Calculated properties

| Formula | Space group | System | Theory | Remark | Result |
|---|---|---|---|---|---|
| potassium hydroxide | P2_1/c | p-type conduction | HSE06 + SOC | - | thermopower at 900 K for a doping level of 1e+18 cm⁻³ 778 μV/K; thermopower at 900 K for a doping level of 1e+19 cm⁻³ 580 μV/K; thermopower at 900 K for a doping level of 1e+20 cm⁻³ 382 μV/K; thermopower at 900 K for a doping level of 1e+21 cm⁻³ 187 μV/K |
| MgInF3 | C2/m | electrons | HSE06 + SOC | - | thermopower at 900 K for a doping level of 1e+18 cm⁻³ -721 μV/K; thermopower at 900 K for a doping level of 1e+19 cm⁻³ -522 μV/K; thermopower at 900 K for a doping level of 1e+20 cm⁻³ -325 μV/K; thermopower at 900 K for a doping level of 1e+21 cm⁻³ -138 μV/K |
| c-indium oxide | - | mobile electrons | HSE06 + SOC | - | thermopower at 900 K for a doping level of 1e+18 cm⁻³ -444 μV/K; thermopower at 900 K for a doping level of 1e+19 cm⁻³ -251 μV/K; thermopower at 900 K for a doping level of 1e+20 cm⁻³ -93 μV/K |
| ScYF6 | Fm-3m | p-type conduction | r2SCAN + SOC | - | thermopower at 900 K for a doping level of 1e+18 cm⁻³ 908 μV/K; thermopower at 900 K for a doping level of 1e+19 cm⁻³ 710 μV/K; thermopower at 900 K for a doping level of 1e+20 cm⁻³ 511 μV/K; thermopower at 900 K for a doping level of 1e+21 cm⁻³ 312 μV/K |
| cubic perovskite RbHgF3 | Pm-3m | electrons | r2SCAN + SOC | The undoped crystal's own electrons and holes change the coefficient by 10 μV/K or more up to 10¹⁸ per cm³ at 900 K, and the second set's often at heavier doping and lower temperature too. Those values hang on the gap, and on giving electrons and holes the same relaxation time. r2SCAN usually makes a gap too narrow. HSE06 gives these bands a gap of 2.21 eV | thermopower at 900 K for a doping level of 1e+18 cm⁻³ -465 μV/K; thermopower at 900 K for a doping level of 1e+19 cm⁻³ -313 μV/K; thermopower at 900 K for a doping level of 1e+20 cm⁻³ -136 μV/K |
| ZrSe3 | P21/m | holes | r2SCAN + SOC | The undoped crystal's own electrons and holes change the coefficient by 10 μV/K or more up to 10¹⁸ per cm³ at 600 K and up to 10¹⁹ at 900 K, and the second set's often at heavier doping and lower temperature too. Those values, of which some even have their sign reversed, hang on the gap, and on giving electrons and holes the same relaxation time. r2SCAN usually makes a gap too narrow. HSE06 gives these bands a gap of 0.93 eV | thermopower at 900 K for a doping level of 1e+18 cm⁻³ -186 μV/K; thermopower at 900 K for a doping level of 1e+19 cm⁻³ 74 μV/K; thermopower at 900 K for a doping level of 1e+20 cm⁻³ 261 μV/K; thermopower at 900 K for a doping level of 1e+21 cm⁻³ 108 μV/K |
| Ge(SO3)2 | P21/c | electrons | HSE06 + SOC | - | thermopower at 900 K for a doping level of 1e+18 cm⁻³ -575 μV/K; thermopower at 900 K for a doping level of 1e+19 cm⁻³ -378 μV/K; thermopower at 900 K for a doping level of 1e+20 cm⁻³ -190 μV/K |
| laurionite-type strontium hydroxide iodide | - | p-type conduction | r2SCAN + SOC | - | thermopower at 900 K for a doping level of 1e+18 cm⁻³ 783 μV/K; thermopower at 900 K for a doping level of 1e+19 cm⁻³ 584 μV/K; thermopower at 900 K for a doping level of 1e+20 cm⁻³ 386 μV/K; thermopower at 900 K for a doping level of 1e+21 cm⁻³ 193 μV/K |
| clausthalite (lead selenide) | - | p-type conduction | HSE06 + SOC | - | thermopower at 900 K for a doping level of 1e+18 cm⁻³ 15 μV/K; thermopower at 900 K for a doping level of 1e+19 cm⁻³ 154 μV/K; thermopower at 900 K for a doping level of 1e+20 cm⁻³ 187 μV/K; thermopower at 900 K for a doping level of 1e+21 cm⁻³ 118 μV/K |
| Bi4SeS5 | C2/m | mobile electrons | HSE06 + SOC | - | thermopower at 900 K for a doping level of 1e+18 cm⁻³ -232 μV/K; thermopower at 900 K for a doping level of 1e+19 cm⁻³ -255 μV/K; thermopower at 900 K for a doping level of 1e+20 cm⁻³ -165 μV/K |
| tin sesquioxide | C2/m | mobile electrons | r2SCAN + SOC | - | thermopower at 900 K for a doping level of 1e+18 cm⁻³ -572 μV/K; thermopower at 900 K for a doping level of 1e+19 cm⁻³ -375 μV/K; thermopower at 900 K for a doping level of 1e+20 cm⁻³ -191 μV/K; thermopower at 900 K for a doping level of 1e+21 cm⁻³ -91 μV/K |
| calcium ferrite-type CaAl2O4 | - | mobile electrons | r2SCAN + SOC | - | thermopower at 900 K for a doping level of 1e+18 cm⁻³ -657 μV/K; thermopower at 900 K for a doping level of 1e+19 cm⁻³ -459 μV/K; thermopower at 900 K for a doping level of 1e+20 cm⁻³ -266 μV/K; thermopower at 900 K for a doping level of 1e+21 cm⁻³ -108 μV/K |